Calculations on Ga$_2$(HPO$_3$)$_3$ (P6$_3$/m) with r2SCAN meta-GGA yield a vibrational free energy (50 K) of 123 meV/atom, a vibrational free energy (100 K) of 122 meV/atom, a vibrational free energy (200 K) of 115 meV/atom, a vibrational free energy (298 K) of 103 meV/atom, a vibrational free energy (600 K) of 38 meV/atom and a vibrational free energy (1000 K) of -95 meV/atom. Calculations on Heusler Pd$_2$MnSn with r2SCAN meta-GGA yield a vibrational free energy (50 K) of 22 meV/atom, a vibrational free energy (100 K) of 16 meV/atom, a vibrational free energy (200 K) of -10 meV/atom, a vibrational free energy (298 K) of -48 meV/atom, a vibrational free energy (600 K) of -206 meV/atom and a vibrational free energy (1000 K) of -476 meV/atom. Calculations on TaV$_2$ Laves phase (Fd-3m) with r2SCAN meta-GGA yield a vibrational free energy (50 K) of 34 meV/atom, a vibrational free energy (100 K) of 32 meV/atom, a vibrational free energy (200 K) of 16 meV/atom, a vibrational free energy (298 K) of -11 meV/atom, a vibrational free energy (600 K) of -135 meV/atom and a vibrational free energy (1000 K) of -359 meV/atom. With r2SCAN+U, we obtain for ErMn2O5 (Pbam) a vibrational free energy (50 K) of 72 meV/atom, a vibrational free energy (100 K) of 71 meV/atom, a vibrational free energy (200 K) of 64 meV/atom, a vibrational free energy (298 K) of 51 meV/atom, a vibrational free energy (600 K) of -26 meV/atom and a vibrational free energy (1000 K) of -183 meV/atom. Calculations on pyrochlore Mn$_2$Sb$_2$O$_7$ with r2SCAN+U yield a vibrational free energy (50 K) of 66 meV/atom, a vibrational free energy (100 K) of 64 meV/atom, a vibrational free energy (200 K) of 54 meV/atom, a vibrational free energy (298 K) of 36 meV/atom, a vibrational free energy (600 K) of -55 meV/atom and a vibrational free energy (1000 K) of -231 meV/atom. Calculations on Mn2TiS4 (C2/m) with r2SCAN meta-GGA yield a vibrational free energy (50 K) of 38 meV/atom, a vibrational free energy (100 K) of 35 meV/atom, a vibrational free energy (200 K) of 20 meV/atom, a vibrational free energy (298 K) of -5 meV/atom, a vibrational free energy (600 K) of -125 meV/atom and a vibrational free energy (1000 K) of -341 meV/atom. With r2SCAN+rVV10, we obtain for MnInAlTe$_4$ (I-4) a vibrational free energy (50 K) of 24 meV/atom, a vibrational free energy (100 K) of 17 meV/atom, a vibrational free energy (200 K) of -10 meV/atom, a vibrational free energy (298 K) of -48 meV/atom, a vibrational free energy (600 K) of -209 meV/atom and a vibrational free energy (1000 K) of -481 meV/atom. Calculations on Er$_3$NiAl$_3$Ge$_2$ (P-62m) with r2SCAN meta-GGA yield a vibrational free energy (50 K) of 32 meV/atom, a vibrational free energy (100 K) of 29 meV/atom, a vibrational free energy (200 K) of 11 meV/atom, a vibrational free energy (298 K) of -18 meV/atom, a vibrational free energy (600 K) of -148 meV/atom and a vibrational free energy (1000 K) of -381 meV/atom.